| Formula | Symmetry | Case | Theory | Remark | Formation energy [eV atom⁻¹] |
|---|---|---|---|---|---|
| tetragonal ZrNbVMn intermetallic | P4/mmm | superlattice, 1/1 stacking | MACE-MPA-0 (machine-learned potential) | - | 0.0 |
| trigonal Ti$_6$AlSn intermetallic | P$\bar{3}$m1 | superlattice, 2/2 stacking | SevenNet-0 (machine-learned potential) | - | -0.3 |
| Cr3Si-type Mo$_3$Al | - | - | r²SCAN | - | -0.3 |
| monoclinic niobium diarsenide (NbAs$_2$) | C2/m | - | rVV10 | doubtful: it includes the strain energy of another functional's geometry | -0.4 |
| indium gallium selenide (InGaSe$_2$) | - | sheet | r²SCAN+D3(BJ) | - | -0.6 |
| hexagonal cerium gold silicide (CeAuSi) | P6$_3$mc | - | TM | doubtful: it includes the strain energy of another functional's geometry | -0.7 |
| W4BC | P2/c | 1 + 1 superlattice | r²SCAN | - | -0.1 |
| monoclinic Sr$_2$Ca$_4$SeTe$_5$ | C2/m | - | PBEsol | - | -1.7 |
| orthorhombic CrHfCN | Pmma | superlattice, 2/2 stacking | GAM | doubtful: it includes the strain energy of another functional's geometry | -0.1 |
| hexagonal cesium barium antimonide (CsBaSb) | P6$_3$/mmc | - | TPSS | - | -0.8 |
| tetragonal cobalt lithium gallium germanide (Co$_4$LiGaGe$_2$) | P4/mmm | superlattice, 1/1 stacking | HSE06 | doubtful: it includes the strain energy of another functional's geometry | 0.0 |
| tetragonal lutetium selenide (LuSe$_2$) | P4/nmm | - | HSE06 | doubtful: it includes the strain energy of another functional's geometry | -1.6 |